| Crystal | Space group | Case | Method | Result |
|---|---|---|---|---|
| monoclinic RhSbTeO6 | P2_1 | - | r2SCAN+rVV10 | crystal density 6.70 g/cm^3; E_hull (compound itself excluded from the hull) 25 meV per atom; atomisation energy per atom 4.39 eV atom⁻¹ |
| orthorhombic Ti3TcO8 | C222 | - | r2SCAN meta-GGA | modulus of rigidity (G) 62 GPa; Young's modulus 168 GPa |
| triclinic Si3BP5 | P1 | - | r2SCAN+rVV10 | crystal density 2.45 g/cm^3; E_hull (compound itself excluded from the hull) 117 meV per atom; atomisation energy per atom 4.40 eV atom⁻¹ |
| IrIn2 | Fddd | - | r2SCAN meta-GGA | total magnetic moment per atom 0.00 μB/atom |
| monoclinic FeInIrS5 | Cc | - | r2SCAN+rVV10 | calculated bandgap 0.55 eV |
| orthorhombic Ag2Zn2S3 | F222 | - | r2SCAN+rVV10 | crystal density 5.19 g/cm^3; atomisation energy per atom 3.20 eV atom⁻¹ |
| rhombohedral Ag3CdFe3F14 | R-3m | - | HSE06 hybrid DFT | calculated bandgap 1.69 eV |
| orthorhombic CdAlSiAs3 | C222_1 | light: lamp, lifetime: 1, gap: HSE06, bands: semilocal | HSE06, with r2SCAN's spin-orbit correction | calculated bandgap of the PV cell absorber 1.74 eV |